Calculated properties

| Formula | Space group | Case | Functional | Remark | Result |
|---|---|---|---|---|---|
| tetragonal germanium oxide | - | N on the O site next to a vacant O site | DFT-HSE06 | N_O–v_O(+4) may not be converged | net spin magnetic moment m$_s$ at defect charge +4 1 Bohr magnetons |
| BaMgMnF7 | P21/c | (12-1) surface, ending in half a plane of F over half a plane of F and F, from the bulk band edges | r2SCAN+U | - | EA 5.67 eV |
| MgCd$_3$S$_4$ | P-43m, cubic | S on the Cd site | DFT-HSE06 | - | (-2/-1) thermodynamic transition level above the valence band edge 2.28 eV; (-2/-1) thermodynamic transition level below the conduction band edge 0.42 eV |
| Ba2TiS4 | P21/m | Nb on Ti's site, in the growth that favours it most | r2SCAN+rVV10 with HSE06 band edges | further charges may be stable | formation energy ΔE$_f$ with the Fermi level at the center of the bandgap 0.34 eV |
| orthorhombic palladium monogermanide | - | dilute B on the Ge site | DFT-r2SCAN | - | dissolution energy at saturation 1.55 eV; volume difference relative to the pure host -6.9 Å³ per solute atom |
| α-quartz silicon(IV) oxide | - | oxygen–silicon divacancy | DFT-r2SCAN | - | acceptor ionization energy (-1/0) 2.62 eV |
| Sr3Ga2P4 | C2/c | (110) surface, ending in Sr over P | DFT-r2SCAN | - | half the trace of the surface stress tensor (tensile positive) 0.5 N/m |
| ScCo$_2$CP (1 0 0) surface | Cmcm, orthorhombic | ScCo$_2$CP-terminated, with ScCo$_2$CP beneath | DFT-r2SCAN | - | specific surface energy 2.23 J m-2 |
| Ca2Fe3O8 | P-1 | neutral Ca vacancy, Ca-rich | r2SCAN+U | - | E$_f$ 9.49 eV |
| BeGeAs$_2$ | I-42d, tetragonal | interstitial As | r2SCAN with HSE06 band edges | - | (0/+1) thermodynamic transition level above the valence band edge 0.36 eV; donor ionization energy (0/+1) 0.94 eV; acceptor ionization energy (-1/0) 0.66 eV; (-1/0) thermodynamic transition level below the conduction band edge 0.63 eV |
| Y$_9$Al$_3$O$_2$ (10-10) surface | P-3m1, trigonal | terminated by a half-occupied layer of Y, with YAlO, 2 Y and YAl beneath | DFT-r2SCAN | - | specific surface energy 1.14 J m-2 |
| copper metagermanate (CuGeO$_3$) | P2$_1$/c, monoclinic | (1 0 -2) surface, O-terminated, with CuGeO beneath | DFT-r2SCAN | - | outward shift δz of outer O atoms with respect to mid-slab -0.26 angstrom |
| 2H-MoS2 | P63/mmc | interstitial Al | r2SCAN+rVV10 with HSE06 band edges | further charges may be stable | number of unpaired electrons (q = +3) 0.00; number of unpaired electrons (q = +2) 1; number of unpaired electrons (q = +1) 0.00 |
| Sr2Ca2P2O | I4/mmm | (001) surface, ending in Sr over P | DFT-r2SCAN | - | filled surface-state level above E$_v$ 0.14 eV; half the trace of the surface stress tensor (tensile positive) 1.0 N/m |
| PbNiF$_6$ (0001) surface | R-3, rhombohedral | terminated by a half-occupied layer of Ni, with 3 F beneath | r2SCAN+U | - | specific surface energy 0.52 J m-2 |
| TlCd(NO2)3 | R3 | interstitial Tl | DD-RSH-CAM | - | (0/+1) thermodynamic transition level above the valence band edge 3.88 eV; donor ionization energy (0/+1) 2.05 eV |